Computed values

- hocartite (SnFeAg<sub>2</sub>S<sub>4</sub>), (001) slab, terminated by half a plane of Ag over 2 S, pattern: 1 of 2 that end so: r2SCAN meta-GGA direction-averaged surface stress (tensile positive) -0.3 N/m
- (111)-oriented Heusler GaHfCo<sub>2</sub> surface, terminated by half a plane of Hf over Co: r2SCAN meta-GGA direction-averaged surface stress (tensile positive) 2.9 N/m
- (101)-oriented Ni<sub>2</sub>BaP<sub>2</sub> surface in I4/mmm, #139, terminated by P over Ni: r2SCAN meta-GGA direction-averaged surface stress (tensile positive) 1.1 N/m
- (001)-oriented Cu<sub>3</sub>Ba<sub>2</sub>O<sub>4</sub>Cl<sub>2</sub> surface in I4/mmm, #139, terminated by half a plane of Cl over Ba: r2SCAN meta-GGA direction-averaged surface stress (tensile positive) 0.1 N/m